PET-OMAD-S (machine-learned potential) predicts that TiTaRu$_{4}$Al$_{2}$(11$\bar{2}$0) [R$\bar{3}$m] (6.4-Å-thick slab) has a surface energy σ of 2.75 J/m^2.

r2SCAN gives Mn2CdSi [P4/mmm] an electronic density of states near the Fermi level (within about 0.4 eV) of 0.490 states/eV per atom, a near-E$_{F}$ spin polarization of -29.97 % and a highest spin moment of any atom of 2.715 Bohr magnetons.